{"formula": "underdense amorphous InGaZnO4 of density 5.53 g/cm³", "case": "O atom (bonded to 3 In and 1 Zn; 3.28 Å from the defect) at an O vacancy (charge +2; the missing O was bonded to 2 Ga and 3 Zn; nearest metals Zn at 2.1 Å, Ga at 2.2 Å, Zn at 2.4 Å, Zn at 2.4 Å and Ga at 2.8 Å)", "xc": "r²SCAN", "remark": "not checked against measurements; a learned potential made the glass; includes a lasting rearrangement of the glass; without the cell's charged background, about 0.2 eV higher per unit of positive charge; with the core hole its sign may differ", "initial-state oxygen 1s core-electron binding energy minus its mean value in the film without defects [eV]": 0.14, "initial-state O 1s core-level shift (CLS) from the same atom's binding energy in the pristine structure [eV]": 0.06}
{"formula": "amorphous In-Zn oxide (In:Zn = 1:3)", "case": "O atom (bonded to 2 In and 2 Zn; 3.36 Å from the defect) at an O vacancy (charge +2; the missing O was bonded to 2 In and 2 Zn; nearest metals In at 1.6 Å, Zn at 2.8 Å, In at 2.8 Å, Zn at 3.2 Å and Zn at 3.2 Å)", "xc": "r²SCAN", "remark": "not checked against measurements; a learned potential made the glass; includes a lasting rearrangement of the glass; without the cell's charged background, about 0.2 eV higher per unit of positive charge; with the core hole its sign may differ", "initial-state oxygen 1s core-electron binding energy minus its mean value in the film without defects [eV]": 0.60, "initial-state O 1s core-level shift (CLS) from the same atom's binding energy in the pristine structure [eV]": 0.02}